## magnesium-doped wurtzite ZnO (50% of cation sites), (0001) film at 0% biaxial strain, one quasi-random Zn24Mg24O48 cell, single domain
r2SCAN results
remark: not checked against measurements
piezoelectric constant e33: 1.48 C/m²
piezoelectric constant e31: -0.64 C/m²
piezoelectric constant e15: -0.45 C/m²
piezoelectric constant e31,f of a clamped film: -1.47 C/m²